Task: estimate the r2SCAN+D3(BJ)-ATM result for a neutral Zr monovacancy (V(Zr)) in monoclinic SnZrS3Se (Cm) (36-atom cell).
Answer: computed widest DOS gap near the Fermi level E_F 0.478 eV and computed energy gap between occupied and unoccupied states 0.478 eV

Q: What does BEEF-vdW give for a Hf substitutional on Ba (Hf(Ba)) (20-fold site) in monoclinic Pt3Ba (C2/m) (1 in 9)?
A: The electronic DOS in a window of about ±0.4 eV centered on the Fermi energy is 0.603 states/eV per atom.

Q: What does PET-OMAD-S (machine-learned potential) give for a neutral Mg-on-Pt antisite defect (Mg(Pt)) (12-fold site) in tetragonal SnPt5Mg (P4/mmm) (28-atom cell, from the pure elements)?
A: The formation energy E_f is -0.86 eV.

Task: estimate the DFT-PBEsol result for a neutral Y monovacancy (V(Y)) in tetragonal GaIrY2 (P4/mmm) (32-atom cell).
Answer: mean radial displacement of the defect's first coordination shell (positive outward) -0.160 Å and maximum displacement of a host atom from its unrelaxed position 1.588 Å

Q: What does DFT-PBEsol give for Al substituting for Ga in Hf5GaSb3 (P63/mcm) (1 in 4)?
A: The substitution energy E_sub is 0.69 eV.

Task: estimate the HLE16 result for a (010)-oriented surface of monoclinic Si (P2_1/m) (7.7 Å film, hydrogen-capped).
Answer: computed minimum vertical band gap 2.703 eV
Experimentally, bulk Si (diamond, Fd-3m) has a smallest direct gap of 3.4 eV (approximate).

Q: What does DFT-HSE06 give for a (10-10)-cut slab of MnSc6As2 (about 12 Å thick (on the ordered crystal's own axes))?
A: The electronic DOS in a window of about ±0.2 eV centered on the Fermi energy is 0.527 states/eV per atom.

Q: What does DFT-HSE06 give for a (10-11)-oriented surface of rhombohedral CuCo (R-3m) (8.5 Å film) (remark: doubtful)?
A: The work function Φ is 4.41 eV.

Q: What does DFT-HSE06 give for Hg substituting for Ga (next to 1 Ga and 3 Ir) in Sc3IrGa3 (C2/m) (1 in 18)?
A: The substitution energy E_sub is 1.31 eV.

Task: estimate the DFT-r2SCAN result for a (110)-oriented surface of Heusler InPd2Zr (6.9 Å film).
Answer: surface formation energy 1.42 J/m^2

Q: What does DFT-r2SCAN give for rhombohedral CuNi2Ru (R3m)?
A: The electronic DOS in a window of about ±0.2 eV centered on the Fermi energy is 1.095 states/eV per atom, the average electron speed at the Fermi level is 3.209 10⁵ m/s, the DOS spin polarization near E_F is -23.94 % and the maximum local spin moment is 0.723 μ_B.

Task: estimate the DFT-r2SCAN result for a (100)-oriented surface of tetragonal YLaMg (I4mm) (5.6 Å film).
Answer: work function Φ 2.87 eV

Task: estimate the PBEsol+DMFT result for a Li substitutional on Au (Li(Au)) in rhombohedral AuMn2C (R-3m) (14.3% Li).
Answer: largest lasting magnetic moment of any d shell in the paramagnetic regime 2.584 μ_B and largest unscreened (instantaneous) d-shell local moment 3.007 μ_B

Task: estimate the DFT-HSE06 result for the (111) surface of Cs2ThI6 (Fm-3m) (6.9 Å film).
Answer: computed E_g 4.30 eV

Task: estimate the MS2 result for trigonal ZnMgSrSb2O8 (P3).
Answer: E_f -1.90 eV atom⁻¹

Q: What does vdW-DF2 give for a freestanding sheet of monoclinic AsSe2 (C2/m) (3 layers)?
A: The computed E_g is 0.68 eV.

Q: What does HSE06+D3(BJ) give for a freestanding sheet of orthorhombic LaTe2S (Cmcm) (1 layer)?
A: The computed E_g is 0.00 eV.

Task: estimate the DFT (LDA) result for a (11-20)-oriented surface of trigonal PtCs2F6 (P-3m1) (9.3 Å film).
Answer: E_vac − E_CBM 4.45 eV

Q: What does DFT (LDA) give for Ga substituting for Au in Co3AuN (Pm-3m) (1 in 8)?
A: The electronic DOS in a window of about ±0.4 eV centered on the Fermi energy is 1.179 states/eV per atom, the DOS spin polarization near E_F is -52.75 %, the net spin magnetisation per cell is 29.18 μ_B and the maximum local spin moment is 1.237 μ_B.

Q: What does DFT-HSE06 give for a C substitutional on O (C(O)) (site 3 of 4) in orthorhombic VTaO5 (Pnma) (1 in 20)?
A: The lattice constant a is 11.97 Å, the lattice constant b is 5.545 Å, the unit cell dimension c is 7.002 Å, the d_avg (doped site to nearest atom) is 1.861 Å and the relative variation of the volume per atom is 1.561 %.

Q: What does DFT-r2SCAN give for monoclinic Fe5Si (P2/m)?
A: The electronic DOS in a window of about ±0.4 eV centered on the Fermi energy is 0.649 states/eV per atom, the DOS spin polarization near E_F is -29.51 % and the maximum local spin moment is 2.597 μ_B.

Task: estimate the r2SCAN+SOC result for tetragonal InAg2Y5 (I4/mcm).
Answer: electronic DOS in a window of about ±0.4 eV centered on the Fermi energy 1.106 states/eV per atom

Task: estimate the DFT-r2SCAN result for a (010)-oriented surface of orthorhombic HgBeS2 (Pmn2_1) (7.6 Å film).
Answer: computed E_g 1.73 eV

Q: What does DFT-r2SCAN give for a (001)-oriented surface of orthorhombic Ru6TaTi5 (Immm) (13.0 Å film)?
A: The electronic DOS in a window of about ±0.2 eV centered on the Fermi energy is 0.583 states/eV per atom.